DFT results

Formula & Symmetry & Method & Bulk elastic modulus [GPa] \\
\hline
LaTaOF6 & P21, No. 4 & r²SCAN & 42 \\